Simulation summary

## a 3-atom Ag cluster on bare NiAl(110), lowest heaped or upright form
r2SCAN+rVV10 results
minimum Ag–Ag distance within the cluster: 2.66 Å
shortest adsorbate–Ni(surface) distance: 2.59 Å
total Bader charge of the cluster: -0.40 e
Hirshfeld-partitioned net spin moment on the supported cluster: 0.0 μB
adhesion energy of the cluster to the support, without cluster relaxation energy (positive = attractive): 4.87 eV

## In<sub>2</sub>S<sub>3</sub> analogue of monolayer α-In<sub>2</sub>Se<sub>3</sub>, at +2% biaxial strain, in a form that is polar, but stacked as AbBaC, on the polar form's lattice
r2SCAN+rVV10 results
remark: not checked against measurements
relative energy with respect to the polar structure: 3.60 meV per 5-atom cell